First-principles data

compound, method, remark, ΔrH(298 K) [kJ/mol], "ΔS_reaction (T = 298 K, P = 1 bar) [J/(mol K)]"
gas-phase reaction Ti(N(CH3)2)4 → TiH(N(CH3)2)3 + CH3NCH2, PBE0-D3(BJ), not checked against measurements, 201.2, 166